Calculated properties

Ti4MoCu3 [#123], neutral Cu on the Mo site (CuMo), pure-element reservoirs, 32-atom supercell by SevenNet-0 (machine-learned potential) -> energy of formation 0.53 eV